Computed values

| Crystal | Case | Method | Remark | Stable charge with the Fermi level at the VBM of Si [e] | Stable charge with the Fermi level at the CBM of Si [e] |
|---|---|---|---|---|---|
| Si vacancy near the interface of SiO2 on Si(001) under 1.5% biaxial tension | 2.1 Å into the Si from interface 1, at a site bonded to 4 Si | HISS | one site in one model; shallow levels aren't counted; the defect moves or rebonds away from this site; includes a wider rearrangement of the stack | 2 | 0.00 |